CeCr2CSi2 (P4/mmm), neutral Cr on the Si site (Cr_Si), 24-atom supercell
functional: DFT (PBEsol)
electronic DOS in a window of about ±0.4 eV centered on the Fermi energy: 1.229 states/eV per atom

Pb-Sn compound Pb7Sn2 (P-31m)
functional: DFT (r2SCAN)
electronic DOS in a window of about ±0.4 eV centered on the Fermi energy: 0.449 states/eV per atom

Ba-Pt-Al compound BaPt4Al6 (P-6m2), neutral Al on the Pt site (Al_Pt) (9-fold site), 33-atom supercell
functional: hybrid DFT (HSE06)
electronic DOS in a window of about ±0.4 eV centered on the Fermi energy: 0.273 states/eV per atom

Sc-Fe-Ir compound Sc2Fe3Ir (R-3m), Mn-on-Fe substitution (Mn_Fe), 1-in-12 replacement
functional: DFT (PBEsol)
electronic DOS in a window of about ±0.4 eV centered on the Fermi energy: 0.909 states/eV per atom
spin polarization near the Fermi level: -11.21 %
total spin magnetic moment of the cell: 18.61 μ_B
maximum site-projected spin moment: 1.845 μ_B

BaSrPtGe (R3m)
functional: hybrid DFT (HSE06)
electronic DOS in a window of about ±0.4 eV centered on the Fermi energy: 0.594 states/eV per atom

rhodium zinc antimonide RhZnSb (F-43m)
functional: hybrid DFT (HSE06)
electronic DOS in a window of about ±0.4 eV centered on the Fermi energy: 0.436 states/eV per atom

Hf4CN (I-4m2)
functional: OFR2
electronic DOS in a window of about ±0.4 eV centered on the Fermi energy: 0.430 states/eV per atom

Mg-Ti-Pd-Zn compound MgTi2Pd4Zn (R-3m), neutral Pd-site vacancy (V_Pd) (14-fold site), 32-atom supercell
functional: SCAN+rVV10
electronic DOS in a window of about ±0.4 eV centered on the Fermi energy: 0.717 states/eV per atom

scandium hafnium zirconium nitride Sc4Hf3ZrN8 (R-3m), C-on-N substitution (C_N) (next to 2 Hf, 3 Sc and 1 Zr), 1-in-16 replacement
functional: DFT (r2SCAN)
electronic DOS in a window of about ±0.4 eV centered on the Fermi energy: 0.208 states/eV per atom

ZrTa2MoC3 (Cm)
functional: r2SCAN+SOC
electronic DOS in a window of about ±0.4 eV centered on the Fermi energy: 0.267 states/eV per atom

Ti-Cu compound TiCu2 (Fd-3m), Sc-on-Ti substitution (Sc_Ti), 1-in-8 replacement
functional: r2SCAN+rVV10
electronic DOS in a window of about ±0.4 eV centered on the Fermi energy: 0.833 states/eV per atom
spin polarization near the Fermi level: 20.48 %
total spin magnetic moment of the cell: 13.94 μ_B
maximum site-projected spin moment: 1.432 μ_B

yttrium zirconium antimonide Y5ZrSb6 (C2/m), neutral Sb-site vacancy (V_Sb) (site 2 of 2), 36-atom supercell
functional: DFT (PBEsol)
electronic DOS in a window of about ±0.4 eV centered on the Fermi energy: 0.354 states/eV per atom

SnGeSi4 (P-3m1), neutral Si-site vacancy (V_Si) (site 3 of 4), 36-atom supercell
functional: DFT (r2SCAN)
electronic DOS in a window of about ±0.4 eV centered on the Fermi energy: 0.174 states/eV per atom

PdV2S2Se4 (C2/m), neutral vanadium-site vacancy (v_V), 27-atom supercell
functional: rVV10
electronic DOS in a window of about ±0.4 eV centered on the Fermi energy: 0.327 states/eV per atom

barium zinc gallium silicide Ba2ZnGa4Si3 (P-4m2), neutral Si-site vacancy (V_Si) (5-fold site), 30-atom supercell
functional: vdW-DF2
electronic DOS in a window of about ±0.4 eV centered on the Fermi energy: 0.374 states/eV per atom

MoAl5 (P6322), Bi substituting for Mo, 1 in 8
functional: DFT (PBEsol)
electronic DOS in a window of about ±0.4 eV centered on the Fermi energy: 0.318 states/eV per atom

manganese aluminum boride MAB phase, P-on-B substitution (P_B), 1-in-10 replacement
functional: DFT (r2SCAN)
remark: doubtful
electronic DOS in a window of about ±0.4 eV centered on the Fermi energy: 0.468 states/eV per atom
spin polarization near the Fermi level: -23.85 %
total spin magnetic moment of the cell: 13.75 μ_B
maximum site-projected spin moment: 2.479 μ_B

iron platinum boride Fe3PtB4 (Imm2)
functional: DFT (PBEsol)
electronic DOS in a window of about ±0.4 eV centered on the Fermi energy: 0.640 states/eV per atom
spin polarization near the Fermi level: -55.30 %
maximum site-projected spin moment: 1.280 μ_B

zirconium lead antimonide Zr5Pb3Sb (P63/mcm)
functional: hybrid DFT (HSE06)
electronic DOS in a window of about ±0.4 eV centered on the Fermi energy: 0.377 states/eV per atom

La-Sc-Sn compound La9ScSn2 (P4/mmm), neutral H interstitial (H_i), 24-atom supercell
functional: DFT-LDA
electronic DOS in a window of about ±0.4 eV centered on the Fermi energy: 1.219 states/eV per atom

indium bismuth telluride In2Bi2Te5 (P-3m1), Pb-on-In substitution (Pb_In), 1-in-8 replacement
functional: rVV10
remark: doubtful
electronic DOS in a window of about ±0.4 eV centered on the Fermi energy: 0.394 states/eV per atom

hafnium iron silicide Hf2FeSi2 (C2/m), neutral He interstitial (He_i), 30-atom supercell
functional: DFT (r2SCAN)
electronic DOS in a window of about ±0.4 eV centered on the Fermi energy: 0.489 states/eV per atom

Ti-Co-Ru-Al compound Ti6CoRu7Al2 (C2)
functional: DFT (PBEsol)
electronic DOS in a window of about ±0.4 eV centered on the Fermi energy: 0.309 states/eV per atom
shear modulus (VRH average): 115.1 GPa
Hill-averaged Young's modulus: 295.4 GPa
Γ-point frequency of the computational cell's topmost phonon branch: 400.3 1/cm
formation energy referenced to the I4/mmm phases of Ti3Ru4Al and Ti3Co4Al: -10.06 meV/atom
Poisson's ratio (Hill): 0.284

Ti-Fe-Pt compound Ti3Fe8Pt (P3m1), neutral Ti on the Fe site (Ti_Fe) (site 3 of 4), 36-atom supercell
functional: DFT (r2SCAN)
remark: doubtful
electronic DOS in a window of about ±0.4 eV centered on the Fermi energy: 0.773 states/eV per atom
spin polarization near the Fermi level: -28.92 %
total spin magnetic moment of the cell: 44.72 μ_B
maximum site-projected spin moment: 2.648 μ_B